Simulation summary

When a (301) slab of tetragonal SnBeNa2S4 in I-4 is calculated with r²SCAN, the specific surface energy is 0.4 J m⁻². We ran PBEsol on a (411) slab of tetragonal pentavanadium trisilicide and found that its specific surface energy is 2.8 J m⁻².